Relaxed structures from a DFT study of Os on Ta's site at the 1/2⟨111⟩ screw dislocation in Ta (Im-3m)

They can include metastable forms and reference structures, such as a clean host or a free molecule. Learned potentials proposed many of the starting structures, and made any amorphous part.

The defect in the dipole's cell (OsTa404), relaxed in PBEsol with the first 222 atoms held:
405
Lattice="20.1175 -20.9409 1.3583 20.1175 20.9409 -1.3583 0 0 8.5265" pbc="T T T"
Ta 11.43 10.471 -0.601
Ta 15.443 8.143 -0.408
Ta 23.479 8.151 -0.363
Ta 23.48 12.792 -0.355
Ta 19.458 5.823 -0.274
Ta 19.456 10.471 -0.34
Ta 19.476 1.164 -0.065
Ta 6.075 5.815 -0.018
Ta 15.485 -1.178 0.117
Ta 10.098 3.543 0.249
Ta 4.705 -1.177 0.336
Ta 10.095 8.146 0.263
Ta 11.452 -3.509 0.509
Ta 14.115 5.815 0.529
Ta 14.104 10.471 0.475
Ta 26.17 12.791 0.496
Ta 11.443 -8.153 0.598
Ta 18.118 8.146 0.607
Ta 22.138 10.472 0.596
Ta 8.746 1.156 0.714
Ta 4.737 3.485 0.741
Ta 22.137 5.828 0.661
Ta 22.138 15.115 0.682
Ta 18.129 3.491 0.756
Ta 7.401 -5.836 0.891
Ta 14.124 1.143 0.868
Ta 18.154 -1.172 1.024
Ta 22.176 -3.49 1.143
Ta 8.749 5.826 1.104
Ta 18.168 -5.827 1.238
Ta 3.366 -3.504 1.169
Ta 7.351 -1.213 1.179
Ta 22.187 -12.796 1.279
Ta 22.187 -8.145 1.292
Ta 14.141 -3.52 1.258
Ta 26.201 -10.47 1.424
Ta 14.135 -8.151 1.41
Ta 12.771 8.145 1.365
Ta 12.771 3.489 1.484
Ta 16.779 10.472 1.513
Ta 24.824 10.471 1.48
Ta 10.095 -5.832 1.634
Ta 10.096 -1.192 1.639
Ta 16.785 5.818 1.579
Ta 20.797 8.15 1.568
Ta 20.796 12.794 1.581
Ta 24.825 15.109 1.56
Ta 20.803 3.499 1.711
Ta 16.803 1.158 1.829
Ta 7.421 3.49 1.853
Ta 6.049 -3.521 2.023
Ta 20.829 -1.164 1.964
Ta 16.823 -3.507 2.117
Ta 12.84 -1.213 2.105
Ta 20.849 -10.471 2.239
Ta 20.847 -5.822 2.173
Ta 11.442 5.825 2.249
Ta 11.43 10.471 2.241
Ta 24.862 -12.799 2.291
Ta 16.826 -8.151 2.261
Ta 24.862 -8.143 2.306
Ta 12.789 -5.837 2.379
Ta 6.066 1.143 2.444
Ta 15.443 8.143 2.435
Ta 28.875 -10.47 2.5
Ta 23.479 8.151 2.48
Ta 19.456 10.471 2.502
Ta 23.48 12.792 2.488
Ta 11.444 1.152 2.59
Ta 15.453 3.483 2.594
Ta 19.458 5.823 2.568
Ta 8.746 -8.153 2.663
Ta 8.739 -3.509 2.764
Ta 19.476 1.164 2.777
Ta 6.075 5.815 2.825
Ta 19.502 -3.498 3.03
Ta 15.485 -1.178 2.959
Ta 23.519 -15.124 3.134
Ta 10.098 3.543 3.091
Ta 10.095 8.146 3.105
Ta 23.526 -10.471 3.228
Ta 19.508 -8.149 3.173
Ta 15.482 -5.833 3.197
Ta 23.52 -5.817 3.162
Ta 4.705 -1.177 3.178
Ta 14.104 10.471 3.317
Ta 26.17 12.791 3.339
Ta 27.534 -12.796 3.361
Ta 11.443 -8.153 3.44
Ta 11.452 -3.509 3.352
Ta 14.115 5.815 3.371
Ta 18.118 8.146 3.449
Ta 22.138 10.472 3.438
Ta 22.137 5.828 3.503
Ta 22.138 15.115 3.524
Ta 8.746 1.156 3.556
Ta 4.737 3.485 3.583
Ta 18.129 3.491 3.598
Ta 7.401 -5.836 3.733
Ta 14.124 1.143 3.71
Ta 18.154 -1.172 3.866
Ta 8.749 5.826 3.946
Ta 3.366 -3.504 4.011
Ta 22.176 -3.49 3.985
Ta 7.351 -1.213 4.021
Ta 22.187 -12.796 4.121
Ta 22.187 -8.145 4.134
Ta 18.168 -5.827 4.08
Ta 14.141 -3.52 4.1
Ta 12.771 8.145 4.207
Ta 26.201 -10.47 4.266
Ta 14.135 -8.151 4.252
Ta 12.771 3.489 4.326
Ta 24.824 10.471 4.322
Ta 16.785 5.818 4.422
Ta 20.797 8.15 4.41
Ta 16.779 10.472 4.355
Ta 20.796 12.794 4.423
Ta 24.825 15.109 4.402
Ta 10.095 -5.832 4.476
Ta 10.096 -1.192 4.481
Ta 20.803 3.499 4.553
Ta 16.803 1.158 4.671
Ta 7.421 3.49 4.695
Ta 20.829 -1.164 4.806
Ta 6.049 -3.521 4.865
Ta 12.84 -1.213 4.947
Ta 20.846 -5.822 5.015
Ta 16.823 -3.507 4.959
Ta 24.862 -12.799 5.134
Ta 20.849 -10.471 5.081
Ta 16.826 -8.151 5.103
Ta 24.862 -8.143 5.149
Ta 11.441 5.825 5.091
Ta 11.43 10.471 5.083
Ta 12.789 -5.837 5.221
Ta 28.875 -10.47 5.342
Ta 6.066 1.143 5.286
Ta 15.443 8.143 5.277
Ta 23.479 8.151 5.322
Ta 19.456 10.471 5.344
Ta 23.48 12.792 5.33
Ta 11.444 1.152 5.432
Ta 15.453 3.483 5.436
Ta 19.458 5.823 5.41
Ta 8.746 -8.153 5.505
Ta 8.739 -3.509 5.606
Ta 19.476 1.164 5.619
Ta 6.075 5.815 5.667
Ta 15.485 -1.178 5.801
Ta 19.502 -3.498 5.872
Ta 10.098 3.543 5.934
Ta 10.094 8.146 5.947
Ta 23.519 -15.124 5.976
Ta 19.508 -8.149 6.015
Ta 15.482 -5.833 6.039
Ta 23.52 -5.817 6.004
Ta 4.705 -1.177 6.02
Ta 23.526 -10.471 6.07
Ta 27.534 -12.796 6.204
Ta 11.452 -3.509 6.194
Ta 14.115 5.815 6.213
Ta 14.104 10.471 6.159
Ta 26.17 12.791 6.181
Ta 11.443 -8.153 6.282
Ta 22.137 5.828 6.345
Ta 18.118 8.146 6.291
Ta 22.138 10.472 6.28
Ta 8.746 1.156 6.398
Ta 4.736 3.485 6.425
Ta 18.129 3.491 6.441
Ta 22.138 15.115 6.365
Ta 7.401 -5.836 6.575
Ta 14.124 1.143 6.553
Ta 18.154 -1.172 6.708
Ta 22.176 -3.49 6.827
Ta 8.749 5.826 6.788
Ta 18.168 -5.827 6.922
Ta 3.366 -3.504 6.854
Ta 14.141 -3.52 6.942
Ta 7.351 -1.213 6.863
Ta 22.187 -12.796 6.963
Ta 22.187 -8.145 6.976
Ta 12.771 8.145 7.049
Ta 26.201 -10.47 7.108
Ta 14.135 -8.151 7.094
Ta 12.771 3.489 7.168
Ta 16.779 10.472 7.197
Ta 24.824 10.471 7.163
Ta 24.825 15.109 7.244
Ta 10.095 -5.832 7.318
Ta 10.096 -1.192 7.323
Ta 16.785 5.818 7.263
Ta 20.797 8.15 7.252
Ta 20.796 12.794 7.264
Ta 20.803 3.499 7.395
Ta 16.803 1.158 7.513
Ta 7.421 3.49 7.536
Ta 20.829 -1.164 7.649
Ta 6.049 -3.521 7.707
Ta 16.823 -3.507 7.802
Ta 12.839 -1.213 7.789
Ta 20.849 -10.471 7.924
Ta 16.826 -8.151 7.946
Ta 20.847 -5.822 7.858
Ta 11.442 5.825 7.933
Ta 24.862 -12.799 7.976
Ta 24.862 -8.143 7.991
Ta 12.789 -5.837 8.063
Ta 6.066 1.143 8.128
Ta 28.875 -10.47 8.185
Ta 8.746 -8.153 8.347
Ta 11.444 1.152 8.274
Ta 15.453 3.483 8.277
Ta 8.739 -3.509 8.448
Ta 19.502 -3.498 8.715
Ta 23.519 -15.124 8.819
Ta 23.52 -5.817 8.846
Ta 23.526 -10.471 8.913
Ta 19.508 -8.149 8.858
Ta 15.482 -5.833 8.882
Ta 27.534 -12.796 9.046
Ta 20.802 17.445 -1.093
Ta 27.517 10.47 -0.533
Ta 15.441 12.803 -0.389
Ta 23.486 3.506 -0.22
Ta 19.459 15.123 -0.244
Ta 34.225 3.483 -0.111
Ta 19.473 19.78 -0.005
Ta 30.306 1.215 0.199
Ta 30.215 5.828 0.245
Ta 27.545 -3.481 0.416
Ta 36.909 -1.152 0.417
Ta 27.535 -8.142 0.535
Ta 26.172 8.149 0.485
Ta 26.174 3.515 0.635
Ta 18.118 12.798 0.622
Os 32.982 1.23 0.719
Ta 31.557 -5.814 0.801
Ta 18.124 17.455 0.806
Ta 22.154 1.172 0.874
Ta 26.194 -1.138 1.029
Ta 32.905 5.824 1
Ta 18.159 -15.118 1.217
Ta 35.567 -3.477 1.178
Ta 31.627 -1.081 1.243
Ta 18.167 -10.473 1.304
Ta 28.866 8.151 1.292
Ta 14.135 -12.793 1.398
Ta 26.195 -5.811 1.37
Ta 28.878 3.5 1.363
Ta 12.77 12.8 1.382
Ta 3.384 1.16 1.488
Ta 35.55 1.17 1.548
Ta 24.827 5.831 1.539
Ta 10.096 -10.472 1.624
Ta 30.213 -8.141 1.637
Ta 30.227 -3.516 1.645
Ta 16.786 15.124 1.615
Ta 20.801 17.445 1.748
Ta 24.823 1.178 1.779
Ta 20.825 -19.777 1.907
Ta 34.23 -5.809 1.926
Ta 31.597 3.485 1.932
Ta 16.805 -17.446 2.088
Ta 20.84 -15.123 2.147
Ta 24.859 -3.48 2.146
Ta 28.881 -1.142 2.148
Ta 31.56 8.149 2.071
Ta 16.822 -12.795 2.254
Ta 2.034 -1.17 2.282
Ta 34.258 -1.153 2.336
Ta 27.517 10.47 2.309
Ta 12.79 -10.473 2.428
Ta 27.523 5.833 2.351
Ta 28.869 -5.815 2.492
Ta 38.26 1.172 2.459
Ta 15.442 12.8 2.453
Ta 27.46 1.213 2.641
Ta 23.484 3.507 2.621
Ta 19.46 15.121 2.598
Ta 34.264 3.524 2.727
Ta 19.473 19.78 2.835
Ta 32.885 -3.475 2.911
Ta 23.504 -1.159 2.912
Ta 19.494 -17.446 2.994
Ta 30.206 1.192 3.056
Ta 30.216 5.823 3.083
Ta 15.477 -15.116 3.175
Ta 19.507 -12.796 3.16
Ta 15.48 -10.473 3.26
Ta 27.54 -3.483 3.254
Ta 36.912 -1.153 3.259
Ta 26.171 8.15 3.326
Ta 27.535 -8.142 3.376
Ta 32.939 1.197 3.499
Ta 26.167 3.52 3.478
Ta 18.117 12.798 3.465
Ta 31.556 -5.823 3.64
Ta 18.128 17.454 3.65
Ta 22.153 1.172 3.717
Ta 32.903 5.826 3.84
Ta 22.172 -17.451 3.944
Ta 26.182 -1.144 3.872
Ta 35.571 -3.486 4.027
Ta 18.161 -15.12 4.06
Ta 18.167 -10.473 4.146
Ta 31.564 -1.138 4.078
Ta 28.866 8.151 4.135
Ta 14.135 -12.797 4.242
Ta 26.192 -5.814 4.211
Ta 28.858 3.509 4.211
Ta 12.771 12.799 4.225
Ta 3.384 1.16 4.33
Ta 35.58 1.176 4.398
Ta 24.825 5.832 4.382
Ta 10.095 -10.47 4.466
Ta 30.211 -8.146 4.479
Ta 30.209 -3.542 4.489
Ta 16.784 15.129 4.457
Ta 24.821 1.178 4.623
Ta 20.8 17.445 4.591
Ta 20.825 -19.778 4.75
Ta 34.228 -5.814 4.766
Ta 31.572 3.495 4.79
Ta 16.814 -17.445 4.93
Ta 31.561 8.151 4.909
Ta 20.842 -15.122 4.989
Ta 24.854 -3.482 4.989
Ta 28.858 -1.154 4.995
Ta 16.825 -12.792 5.098
Ta 2.034 -1.172 5.125
Ta 34.23 -1.131 5.168
Ta 27.516 5.835 5.196
Ta 27.517 10.47 5.151
Ta 12.789 -10.474 5.27
Ta 28.863 -5.824 5.334
Ta 38.267 1.172 5.303
Ta 15.442 12.801 5.296
Ta 19.459 15.121 5.44
Ta 27.467 1.214 5.481
Ta 23.481 3.507 5.465
Ta 34.245 3.505 5.566
Ta 32.886 -3.485 5.75
Ta 19.47 19.782 5.678
Ta 19.498 -17.444 5.836
Ta 23.503 -1.157 5.755
Ta 30.226 1.188 5.891
Ta 30.209 5.836 5.923
Ta 15.479 -15.111 6.021
Ta 19.508 -12.794 6.003
Ta 15.481 -10.471 6.102
Ta 27.533 -3.487 6.099
Ta 36.91 -1.154 6.103
Ta 27.534 -8.143 6.218
Ta 26.17 8.151 6.169
Ta 26.166 3.519 6.321
Ta 18.117 12.798 6.306
Ta 31.557 -5.823 6.483
Ta 32.931 1.208 6.466
Ta 18.126 17.455 6.488
Ta 22.154 1.172 6.56
Ta 26.189 -1.14 6.717
Ta 32.905 5.827 6.685
Ta 22.174 -17.45 6.786
Ta 18.163 -15.116 6.902
Ta 35.563 -3.474 6.866
Ta 31.557 -1.159 6.911
Ta 18.167 -10.473 6.988
Ta 28.863 8.155 6.977
Ta 14.134 -12.793 7.084
Ta 26.191 -5.812 7.054
Ta 28.866 3.503 7.05
Ta 12.771 12.802 7.067
Ta 3.383 1.159 7.173
Ta 35.605 1.184 7.238
Ta 24.826 5.831 7.225
Ta 10.095 -10.47 7.309
Ta 30.212 -8.144 7.322
Ta 30.205 -3.547 7.329
Ta 16.785 15.13 7.3
Ta 24.832 1.178 7.465
Ta 20.828 -19.776 7.591
Ta 34.229 -5.807 7.611
Ta 31.566 3.53 7.622
Ta 16.81 -17.438 7.772
Ta 20.842 -15.121 7.832
Ta 24.859 -3.479 7.832
Ta 28.881 -1.141 7.843
Ta 31.559 8.147 7.753
Ta 16.822 -12.795 7.938
Ta 2.033 -1.171 7.967
Ta 34.234 -1.103 8.025
Ta 27.521 5.834 8.036
Ta 12.789 -10.474 8.113
Ta 38.262 1.173 8.149
Ta 28.864 -5.822 8.179
Ta 27.498 1.217 8.324
Ta 32.888 -3.463 8.598
Ta 23.508 -1.156 8.596
Ta 19.493 -17.444 8.678
Ta 19.507 -12.795 8.845
Ta 15.474 -15.117 8.866
Ta 15.481 -10.472 8.945
Ta 22.171 -17.451 9.628

The defect in the dipole's cell (OsTa404), relaxed in PBEsol with the first 222 atoms held:
405
Lattice="20.1175 -20.9409 1.3583 20.1175 20.9409 -1.3583 0 0 8.5265" pbc="T T T"
Ta 20.804 17.443 -1.094
Ta 11.43 10.471 -0.601
Ta 15.443 8.143 -0.408
Ta 23.48 12.792 -0.355
Ta 19.458 5.823 -0.274
Ta 19.456 10.471 -0.34
Ta 19.46 15.12 -0.248
Ta 6.075 5.815 -0.018
Ta 15.485 -1.178 0.117
Ta 10.098 3.543 0.249
Ta 4.705 -1.177 0.336
Ta 10.095 8.146 0.263
Ta 11.452 -3.509 0.509
Ta 14.115 5.815 0.529
Ta 14.104 10.471 0.475
Ta 26.17 12.791 0.496
Ta 11.443 -8.153 0.598
Ta 18.118 8.146 0.607
Ta 22.138 10.472 0.596
Ta 18.118 12.797 0.62
Ta 8.746 1.156 0.714
Ta 4.737 3.485 0.741
Ta 22.138 15.115 0.682
Ta 18.129 3.491 0.756
Ta 7.401 -5.836 0.891
Ta 14.124 1.143 0.868
Ta 18.154 -1.172 1.024
Ta 8.749 5.826 1.104
Ta 18.168 -5.827 1.238
Ta 3.366 -3.504 1.169
Ta 7.351 -1.213 1.179
Ta 22.187 -12.796 1.279
Ta 18.167 -10.471 1.303
Ta 22.187 -8.145 1.292
Ta 14.141 -3.52 1.258
Ta 26.201 -10.47 1.424
Ta 14.135 -8.151 1.41
Ta 12.771 8.145 1.365
Ta 3.385 1.16 1.489
Ta 12.771 3.489 1.484
Ta 16.779 10.472 1.513
Ta 10.095 -5.832 1.634
Ta 10.096 -1.192 1.639
Ta 16.785 5.818 1.579
Ta 20.797 8.15 1.568
Ta 20.796 12.794 1.581
Ta 24.825 15.109 1.56
Ta 20.804 17.443 1.748
Ta 16.803 1.158 1.829
Ta 7.421 3.49 1.853
Ta 6.049 -3.521 2.023
Ta 20.845 -15.119 2.147
Ta 16.823 -3.507 2.117
Ta 12.84 -1.213 2.105
Ta 20.849 -10.471 2.239
Ta 20.847 -5.822 2.173
Ta 11.442 5.825 2.249
Ta 11.43 10.471 2.241
Ta 24.862 -12.799 2.291
Ta 16.826 -8.151 2.261
Ta 2.035 -1.172 2.281
Ta 12.789 -5.837 2.379
Ta 6.066 1.143 2.444
Ta 15.443 8.143 2.435
Ta 28.875 -10.47 2.5
Ta 19.456 10.471 2.502
Ta 23.48 12.792 2.488
Ta 11.444 1.152 2.59
Ta 15.453 3.483 2.594
Ta 19.458 5.823 2.568
Ta 19.46 15.12 2.594
Ta 8.746 -8.153 2.663
Ta 8.739 -3.509 2.764
Ta 6.075 5.815 2.825
Ta 19.502 -3.498 3.03
Ta 15.485 -1.178 2.959
Ta 23.519 -15.124 3.134
Ta 10.098 3.543 3.091
Ta 10.095 8.146 3.105
Ta 19.509 -12.793 3.16
Ta 23.526 -10.471 3.228
Ta 19.508 -8.149 3.173
Ta 15.482 -5.833 3.197
Ta 4.705 -1.177 3.178
Ta 14.104 10.471 3.317
Ta 26.17 12.791 3.339
Ta 27.534 -12.796 3.361
Ta 11.443 -8.153 3.44
Ta 11.452 -3.509 3.352
Ta 14.115 5.815 3.371
Ta 18.118 8.146 3.449
Ta 22.138 10.472 3.438
Ta 18.118 12.796 3.462
Ta 22.138 15.115 3.524
Ta 8.746 1.156 3.556
Ta 4.737 3.485 3.583
Ta 18.129 3.491 3.598
Ta 7.401 -5.836 3.733
Ta 14.124 1.143 3.71
Ta 22.175 -17.45 3.944
Ta 18.154 -1.172 3.866
Ta 8.749 5.826 3.946
Ta 3.366 -3.504 4.011
Ta 7.351 -1.213 4.021
Ta 22.187 -12.796 4.121
Ta 18.167 -10.471 4.145
Ta 22.187 -8.145 4.134
Ta 18.168 -5.827 4.08
Ta 14.141 -3.52 4.1
Ta 12.771 8.145 4.207
Ta 26.201 -10.47 4.266
Ta 14.135 -8.151 4.252
Ta 3.385 1.16 4.331
Ta 12.771 3.489 4.326
Ta 16.785 5.818 4.422
Ta 20.797 8.15 4.41
Ta 16.779 10.472 4.355
Ta 20.796 12.794 4.423
Ta 24.825 15.109 4.402
Ta 10.095 -5.832 4.476
Ta 10.096 -1.192 4.481
Ta 20.804 17.443 4.59
Ta 16.803 1.158 4.671
Ta 7.421 3.49 4.695
Ta 6.049 -3.521 4.865
Ta 12.84 -1.213 4.947
Ta 20.845 -15.119 4.989
Ta 20.846 -5.822 5.015
Ta 16.823 -3.507 4.959
Ta 24.862 -12.799 5.134
Ta 20.849 -10.471 5.081
Ta 16.826 -8.151 5.103
Ta 2.035 -1.172 5.123
Ta 11.441 5.825 5.091
Ta 11.43 10.471 5.083
Ta 12.789 -5.837 5.221
Ta 28.875 -10.47 5.342
Ta 6.066 1.143 5.286
Ta 15.443 8.143 5.277
Ta 19.456 10.471 5.344
Ta 23.48 12.792 5.33
Ta 11.444 1.152 5.432
Ta 15.453 3.483 5.436
Ta 19.458 5.823 5.41
Ta 19.46 15.12 5.436
Ta 8.746 -8.153 5.505
Ta 8.739 -3.509 5.606
Ta 6.075 5.815 5.667
Ta 15.485 -1.178 5.801
Ta 19.502 -3.498 5.872
Ta 10.098 3.543 5.934
Ta 10.094 8.146 5.947
Ta 23.519 -15.124 5.976
Ta 19.509 -12.793 6.002
Ta 19.508 -8.149 6.015
Ta 15.482 -5.833 6.039
Ta 4.705 -1.177 6.02
Ta 23.526 -10.471 6.07
Ta 27.534 -12.796 6.204
Ta 11.452 -3.509 6.194
Ta 14.115 5.815 6.213
Ta 14.104 10.471 6.159
Ta 26.17 12.791 6.181
Ta 11.443 -8.153 6.282
Ta 18.118 8.146 6.291
Ta 22.138 10.472 6.28
Ta 18.118 12.796 6.304
Ta 8.746 1.156 6.398
Ta 4.736 3.485 6.425
Ta 18.129 3.491 6.441
Ta 22.138 15.115 6.365
Ta 7.401 -5.836 6.575
Ta 14.124 1.143 6.553
Ta 18.154 -1.172 6.708
Ta 22.175 -17.45 6.786
Ta 8.749 5.826 6.788
Ta 18.168 -5.827 6.922
Ta 3.366 -3.504 6.854
Ta 14.141 -3.52 6.942
Ta 7.351 -1.213 6.863
Ta 22.187 -12.796 6.963
Ta 18.167 -10.471 6.987
Ta 22.187 -8.145 6.976
Ta 12.771 8.145 7.049
Ta 26.201 -10.47 7.108
Ta 14.135 -8.151 7.094
Ta 3.385 1.16 7.173
Ta 12.771 3.489 7.168
Ta 16.779 10.472 7.197
Ta 24.825 15.109 7.244
Ta 10.095 -5.832 7.318
Ta 10.096 -1.192 7.323
Ta 16.785 5.818 7.263
Ta 20.797 8.15 7.252
Ta 20.796 12.794 7.264
Ta 16.803 1.158 7.513
Ta 7.421 3.49 7.536
Ta 6.049 -3.521 7.707
Ta 20.845 -15.119 7.831
Ta 16.823 -3.507 7.802
Ta 12.839 -1.213 7.789
Ta 20.849 -10.471 7.924
Ta 16.826 -8.151 7.946
Ta 20.847 -5.822 7.858
Ta 11.442 5.825 7.933
Ta 24.862 -12.799 7.976
Ta 2.035 -1.172 7.965
Ta 12.789 -5.837 8.063
Ta 6.066 1.143 8.128
Ta 28.875 -10.47 8.185
Ta 8.746 -8.153 8.347
Ta 11.444 1.152 8.274
Ta 15.453 3.483 8.277
Ta 8.739 -3.509 8.448
Ta 19.502 -3.498 8.715
Ta 23.519 -15.124 8.819
Ta 19.508 -12.793 8.845
Ta 23.526 -10.471 8.913
Ta 19.508 -8.149 8.858
Ta 15.482 -5.833 8.882
Ta 27.534 -12.796 9.046
Ta 22.175 -17.45 9.629
Ta 27.518 10.469 -0.533
Ta 23.483 8.148 -0.365
Ta 15.442 12.801 -0.393
Ta 23.49 3.505 -0.223
Ta 19.478 1.165 -0.066
Ta 34.231 3.505 -0.11
Ta 19.475 19.779 -0.007
Os 30.209 1.241 0.261
Ta 30.211 5.821 0.265
Ta 27.542 -3.482 0.405
Ta 36.911 -1.155 0.415
Ta 27.535 -8.142 0.534
Ta 26.174 8.147 0.484
Ta 26.192 3.503 0.627
Ta 32.874 1.216 0.736
Ta 22.142 5.825 0.658
Ta 31.556 -5.821 0.796
Ta 18.126 17.455 0.798
Ta 22.159 1.173 0.871
Ta 26.201 -1.135 1.015
Ta 32.901 5.83 1.018
Ta 22.179 -3.487 1.142
Ta 18.162 -15.117 1.219
Ta 35.561 -3.479 1.163
Ta 31.539 -1.138 1.18
Ta 28.863 8.149 1.299
Ta 14.132 -12.794 1.408
Ta 26.192 -5.811 1.366
Ta 28.893 3.485 1.354
Ta 12.77 12.798 1.38
Ta 24.83 5.829 1.536
Ta 24.826 10.47 1.478
Ta 10.094 -10.472 1.628
Ta 30.211 -8.143 1.636
Ta 30.21 -3.528 1.649
Ta 35.586 1.182 1.566
Ta 16.786 15.126 1.608
Ta 20.807 3.499 1.709
Ta 24.827 1.177 1.771
Ta 20.828 -19.777 1.909
Ta 34.23 -5.813 1.918
Ta 20.833 -1.163 1.962
Ta 31.571 3.526 2.012
Ta 16.815 -17.438 2.092
Ta 24.859 -3.479 2.144
Ta 28.853 -1.142 2.143
Ta 31.559 8.148 2.082
Ta 16.823 -12.795 2.256
Ta 24.863 -8.141 2.307
Ta 34.227 -1.134 2.302
Ta 27.525 5.822 2.346
Ta 27.517 10.47 2.309
Ta 12.788 -10.473 2.432
Ta 15.442 12.8 2.449
Ta 28.864 -5.818 2.491
Ta 38.266 1.173 2.464
Ta 23.482 8.149 2.476
Ta 27.454 1.214 2.63
Ta 23.488 3.506 2.618
Ta 34.251 3.515 2.728
Ta 19.478 1.164 2.776
Ta 19.476 19.777 2.835
Ta 32.882 -3.484 2.894
Ta 23.508 -1.156 2.908
Ta 19.499 -17.443 2.995
Ta 30.226 1.197 3.024
Ta 30.209 5.827 3.11
Ta 15.477 -15.113 3.187
Ta 23.521 -5.816 3.161
Ta 15.48 -10.472 3.263
Ta 27.537 -3.483 3.255
Ta 36.914 -1.154 3.253
Ta 26.173 8.147 3.325
Ta 27.535 -8.142 3.376
Ta 26.171 3.52 3.473
Ta 22.14 5.826 3.499
Ta 31.556 -5.82 3.636
Ta 32.953 1.214 3.574
Ta 18.128 17.452 3.641
Ta 22.151 1.174 3.716
Ta 26.188 -1.138 3.863
Ta 32.904 5.834 3.866
Ta 22.179 -3.488 3.983
Ta 35.568 -3.481 4.004
Ta 31.547 -1.137 4.023
Ta 18.165 -15.115 4.061
Ta 28.865 8.152 4.138
Ta 26.193 -5.811 4.209
Ta 28.866 3.497 4.205
Ta 12.77 12.799 4.222
Ta 14.135 -12.791 4.251
Ta 24.826 10.47 4.319
Ta 35.603 1.179 4.413
Ta 24.824 5.831 4.379
Ta 16.786 15.126 4.45
Ta 10.094 -10.472 4.47
Ta 30.211 -8.143 4.478
Ta 30.208 -3.536 4.491
Ta 24.819 1.181 4.616
Ta 20.803 3.5 4.552
Ta 20.828 -19.778 4.751
Ta 34.23 -5.812 4.76
Ta 20.829 -1.164 4.805
Ta 31.556 3.495 4.848
Ta 16.823 -17.436 4.935
Ta 31.559 8.152 4.925
Ta 24.854 -3.479 4.985
Ta 28.874 -1.132 4.989
Ta 16.825 -12.791 5.098
Ta 24.863 -8.141 5.149
Ta 34.234 -1.14 5.149
Ta 27.518 5.835 5.189
Ta 27.517 10.471 5.151
Ta 12.789 -10.471 5.275
Ta 28.865 -5.819 5.334
Ta 38.272 1.174 5.304
Ta 23.481 8.151 5.319
Ta 15.443 12.8 5.291
Ta 27.469 1.213 5.468
Ta 23.481 3.507 5.461
Ta 19.478 1.164 5.619
Ta 34.252 3.521 5.571
Ta 32.883 -3.486 5.731
Ta 19.473 19.778 5.677
Ta 19.502 -17.441 5.837
Ta 23.508 -1.153 5.753
Ta 30.213 5.827 5.946
Ta 15.481 -15.11 6.029
Ta 23.521 -5.816 6.003
Ta 30.195 1.197 6.02
Ta 15.48 -10.472 6.106
Ta 27.538 -3.483 6.092
Ta 36.915 -1.157 6.098
Ta 27.535 -8.143 6.218
Ta 26.171 8.15 6.167
Ta 26.171 3.513 6.315
Ta 22.14 5.827 6.343
Ta 32.967 1.215 6.411
Ta 31.557 -5.82 6.48
Ta 18.127 17.453 6.482
Ta 22.156 1.174 6.555
Ta 26.194 -1.135 6.709
Ta 32.897 5.822 6.709
Ta 22.18 -3.486 6.826
Ta 35.563 -3.481 6.846
Ta 18.164 -15.116 6.905
Ta 31.567 -1.148 6.87
Ta 28.85 3.524 7.041
Ta 28.863 8.148 6.981
Ta 14.132 -12.794 7.092
Ta 26.193 -5.813 7.052
Ta 12.77 12.799 7.064
Ta 24.827 5.828 7.221
Ta 24.826 10.469 7.162
Ta 10.094 -10.472 7.314
Ta 30.212 -8.143 7.32
Ta 30.206 -3.529 7.334
Ta 35.595 1.176 7.258
Ta 16.785 15.128 7.292
Ta 20.806 3.499 7.394
Ta 24.835 1.182 7.463
Ta 20.828 -19.777 7.594
Ta 34.23 -5.812 7.604
Ta 20.831 -1.162 7.647
Ta 31.526 3.484 7.699
Ta 16.816 -17.437 7.778
Ta 24.861 -3.478 7.826
Ta 28.881 -1.137 7.832
Ta 31.56 8.15 7.764
Ta 16.823 -12.793 7.941
Ta 24.863 -8.141 7.991
Ta 34.219 -1.135 7.997
Ta 27.521 5.83 8.037
Ta 12.789 -10.471 8.116
Ta 38.263 1.173 8.148
Ta 28.866 -5.82 8.175
Ta 27.546 1.213 8.306
Ta 32.878 -3.484 8.581
Ta 23.511 -1.154 8.591
Ta 19.498 -17.442 8.68
Ta 23.522 -5.814 8.845
Ta 15.474 -15.113 8.872
Ta 15.48 -10.472 8.948
